Simulation summary

DFT-PBE run on ScNbNi2 (Pm), +1.5% uniaxial strain along [001] finished: largest Ni–ligand distance in the first coordination shell = 3.055 Å, mean transverse normal strain = -0.626 %